- TiO2:Be,F (rutile, 1 Be_Ti + 2 F_O in 16 f.u.), lowest in energy of the arrangements tried, cell shape and volume relaxed, space group P1: DFT-PBEsol (remark: not checked against measurements; the rutile cell is partly reconstructed; the rutile cell can't hold a distortion that may lower it) lowest zone-center optical phonon (48-atom cell, no LO-TO splitting) 72 cm-1, highest zone-center optical phonon (48-atom cell, no LO-TO splitting) 862 cm-1
- protolytic elimination of HBr from SiBr4 + HCOOH to form SiBr3OCHO in the gas phase: ωB97M-V//ωB97X-D3(BJ) (remark: this method missed its lab check on activation energies; part of the path wasn't followed, so the barrier may be higher) activation enthalpy at 298 K (from separated reactants, singlet path) 72.0 kJ/mol
- elemental silicon, Mn on a lattice site, N↑ − N↓ equivalent to 2 μB at q = +1 and 3 μB at q = 0: DFT-r2SCAN (remark: may be a broken-symmetry spin state; such barriers missed their lab check, and real ones can be far lower) Marcus capture barrier (hole capture at charge 0) 0.02 eV
- tungsten silicide (space group I4/mmm, tetragonal), C11b-type, sheared along [110] on the (001) plane, remaining stresses relaxed to zero: DFT-r2SCAN shortest Si-Si distance (among the unstrained crystal's neighbours, at the highest stress) 2.36 Å, longest Si-Si distance (among the unstrained crystal's neighbours, at the highest stress) 3.11 Å, shortest W-Si distance (among the unstrained crystal's neighbours, at the highest stress) 2.42 Å, longest W-Si distance (among the unstrained crystal's neighbours, at the highest stress) 3.00 Å
- cobalt metal (space group P63/mmc, hexagonal), (0001) cleavage with N occupying interstitial sites on the fracture plane, N at the cleaved surface after relaxation, N areal density 4.78 nm⁻², i.e. 1 per 4 in-plane primitive cells, uncharged cell, interlayer spacing 1.98 Å at the cut: DFT-PBEsol Bader charge of N -0.82 e, shortest N-Co distance 1.747 Å, height of N above the outermost host atom 0.96 Å, magnetic moment of N 0.07 μB
- isolated Se⁰–Hf⁰ atom pair, lowest potential curve found, separated-atom asymptote set to zero: scalar-relativistic MP2 (remark: not checked against measurements; lacks spin-orbit coupling, which matters here) interaction energy (1.8 Å apart) 0.056 eV, interaction energy (2 Å apart) -4.138 eV, interaction energy (2.2 Å apart) -5.415 eV
- 4H-carborundum, C vacancy complexed with the H interstitial, 4H polytype, charge 0, spin 1/2, on the quasi-cubic site of C, about Cs symmetry, nucleus: Si with 4 C at 1.87 to 1.90 Å, 3.02 Å from the atom with the most spin, mean of 2 alike: PBEsol on HSE06 geometries net spin on the atom (in its Voronoi cell) 0.014 electrons
- free-standing Hf0.5Zr0.5O2 slab (parent phase: polar orthorhombic Pca21, orientation: (111), cation layers: 5), polarization along c, alternating Hf and Zr planes, 2 O per 45 Å² cell on each surface replaced by 2 F each: LDA on r2SCAN+rVV10 geometries (remark: not checked against measurements; includes the effect of the field from its faces' net charge) excess energy per surface area (mean of both faces, relative to the crystal and free HF and H2O at 0 K) 0.044 J/m², energy relative to the bulk monoclinic (P21/c) phase and free HF and H2O at 0 K 55.7 meV per cation, energy change from the bare film (per O replaced by 2 F, taking up HF and giving off H2O, negative if favorable) -2.190 eV
- the reaction SiHF3* → SiHF2* + F* on Co/Si-terminated CoSi(100): harmonic transition-state theory on optB88-vdW//rev-vdW-DF2 (remark: the same calculation in rev-vdW-DF2 missed its lab check on barriers) log10 of the forward rate constant in s⁻¹ (200 °C) 5.4, log10 of the forward rate constant in s⁻¹ (300 °C) 6.6, log10 of the forward rate constant in s⁻¹ (400 °C) 7.4, log10 of the backward rate constant in s⁻¹ (300 °C, per site at unit coverages) 10.1, log10 of the reaction probability per collision from the gas (300 °C) -0.2
- adsorbed AlH(CH3)2 on Al/Ni-terminated NiAl(110): rev-vdW-DF2 shortest bond from adsorbate Al to surface Ni 2.54 Å, shortest bond from adsorbate Al to surface Al 2.94 Å, shortest bond from adsorbate H to surface Ni 1.55 Å, Al-C bond length within the adsorbate 1.99 Å, Al-H bond length within the adsorbate 1.90 Å
- reaction of H2O2 with SiH(OH)2(SiH3) in water to give H2O and Si(OH)3(SiH3), in pure water, 1 M undissociated molecules, continuum solvation only: ωB97M-V/C-PCM//B3LYP-D4 (remark: checked against only a few measurements) Gibbs energy of reaction at 25 °C -446.1 kJ/mol
- pristine (-111) facet of monoclinic-phase HfO2, ordered monolayer of the carboxylic acid C13H23F3O2 (R-COOH → RCOO* + H*, R = 12,12,12-trifluorododecyl, H* on a surface anion), molecules packed at 4.58 per nm², 2 to a cell: BEEF-vdW on rev-vdW-DF2 geometries (remark: this kind of calculation missed its lab check; such changes were mostly too negative) change in work function on coating (the step in the vacuum level, with no band bending) 1.40 eV
- gaseous [CuF]2, name: copper monofluoride dimer: B2GP-PLYP-D3(BJ)//ωB97X-D3(BJ) (remark: the double hybrid and the other functionals disagree) vertical ionization energy 9.97 eV
- clean (110) surface of molybdenum, reaction Hacac → C5H7O2* + H* (by C-H scission; Hacac = acetylacetone (enol)), 1.12 nm² of surface per supercell: r2SCAN+rVV10 C-H distance at the transition state (a bond that the reaction breaks) 1.49 Å, lower bound on the transition state's imaginary frequency 966 cm-1, zero-point correction to the transition-state energy (relative to the separated reactants) -0.20 eV
- solid Mg(thd)2(tmeda), molecular crystal, space group P21/c, 4 formula units per primitive cell, an ordered model of a disordered crystal: rev-vdW-DF2 density 1.063 g/cm³, lattice constant along the unique axis 19.043 Å
- clean (110) surface of tungsten, reaction [CH3O3S]* + HfCl4 → Cl* + [CH3O3S]HfCl3* at a full inhibitor layer of methanesulfonic acid (bound by MeSO3H → CH3SO3* + ½ H2; 6.1 per nm²), less one molecule per cell,, lateral cell area 1.48 nm², under 10 Pa of gas: transition-state theory on optB88-vdW//r2SCAN+rVV10 (remark: not checked against measurements; an unconfirmed saddle; the product can fall back, so it assumes a further step that takes 1 s; with estimated vibrations) log10 of the net rate per site in s⁻¹, ignoring competing reactions (150 °C) -7.2, log10 of the net rate per site in s⁻¹, ignoring competing reactions (250 °C) -8.0, log10 of the net rate per site in s⁻¹, ignoring competing reactions (350 °C) -8.9